Simulation summary

With SevenNet-0 (machine-learned potential), we obtain for CaB4O7 (Cmcm) a lowest optical phonon at the zone centre (negative if imaginary) of 180.9 cm⁻¹.
Calculations on Ga2Al2BSb5 (R3m) with PET-OMAD-S (machine-learned potential) yield a lowest optical phonon at the zone centre (negative if imaginary) of 32.50 cm⁻¹.